DFT results

## α-germanium selenide (No. 62), calcium substitutional on germanium, each chemical potential set to the energy per atom of the pure element
r2SCAN+rVV10 with HSE06 band edges results
remark: not checked against measurements
formation energy with the Fermi level at midgap: -3.58 eV
defect charge state q (EF at midgap): 0.00 e

## hafnium nitride (No. 225), tin substitutional on hafnium, chemical potentials bounded by the elemental phases or spontaneous vacancy formation, competing compounds not considered
RPBE on r2SCAN geometries results
remark: not checked against measurements
defect formation energy of dissolved Sn, Hf-rich chemical potentials, bulk Sn reference: 5.73 eV
defect formation energy of dissolved Sn, N-rich chemical potentials, bulk Sn reference: 4.97 eV

## interstitial Cl in amorphous In-Ga-O with an In/Ga atomic ratio of 1/2, Fermi energy at EC, chemical potential set by ½Cl2
HSE06 (relaxed in HSE06) results
remark: a learned potential made the glass; not checked against measurements
formation energy spread (1σ) over sites at charge -1: 0.13 eV

## amorphous InGaZnO4 with a low mass density of 4.75 g cm⁻³, In atom (bonded to 5 O; 3.78 Å from the defect) at interstitial H (charge -1; as a hydroxyl; nearest metals In at 2.5 Å, Zn at 2.7 Å, Zn at 2.7 Å, In at 3.6 Å and Ga at 3.6 Å)
HSE06 on r2SCAN geometries results
remark: such values missed their lab check, which had only other elements; a learned potential made the glass; metals trap two of the electrons, and in HSE06 such forms are almost never as stable as charge +1; the sign means little, as η is near 1
C_Q(¹¹⁵In): -275 MHz

## HfO2 on (001)-oriented Si, O atom (bonded to 2 Si at 1.62 to 1.70 Å with an angle of 133°; 1.6 Å from the defect's centre; 0.1 Å into the Si from the interface) at a Si dangling bond (backed by two Si and one O) (charge +1; 0.9 Å into the Si from the interface) in a stack
PBEsol ΔSCF on HSE06 geometries results
remark: atoms' shifts narrowly missed their lab check; one small model of the interface
ΔEB(O 1s) relative to the same atom in the defect-free system: 0.39 eV
initial-state term of ΔEB(O 1s) relative to the same atom in the defect-free model: 0.80 eV
final-state contribution to the O 1s core-level shift relative to the same atom without the defect: -0.41 eV

## self-trapped holes (a peroxide at charge +2) in amorphous Ga-Zn oxide (Ga:Zn = 1:1), on atoms within a few Å of an O site at the top of the valence band, originally bonded to Ga at 1.85 Å, Zn at 1.92 Å, Zn at 2.04 Å
HISS results
remark: a learned potential made the glass; not checked against measurements, and a related check on crystals missed; a single hole may be bound too weakly; one site in one model; a lower form of another sort isn't counted
(2+/+) thermodynamic transition level below the conduction band edge: 1.37 eV
(+/0) thermodynamic transition level below the conduction band edge: 3.60 eV
(2+/+) thermodynamic transition level above the valence band edge: 2.70 eV
(+/0) thermodynamic transition level above the valence band edge: 0.47 eV

## otherwise clean 2×2 adatom reconstruction of Si(111), reaction F* + H* → HF(g) (recombinative desorption) at an adatom and the nearest rest atom (Si-F and Si-H), in-plane supercell area 1.54 nm²
r2SCAN+rVV10 results
remark: not checked against measurements
E_rxn to fully separated products: 2.97 eV
E_rxn, adsorbed final state, no desorption: 2.57 eV
desorption energy of the gaseous product: 0.40 eV

## zinc-blende GaP (F-43m), As on Ga's site, charge +2, atom: As with 4 P at 2.35 Å, part of the defect
r2SCAN ΔSCF results
remark: such values missed their lab check; metastable, as the same atoms form a lower defect; one k-point can split like atoms by about 0.3 eV; less sure, as charge may have moved towards the hole
As 3d core-level binding energy shift relative to substitutional As on the Ga site in charge state 0: 2.01 eV
final-state contribution to the As 3d core-level shift relative to As on the Ga site in charge state 0: -0.12 eV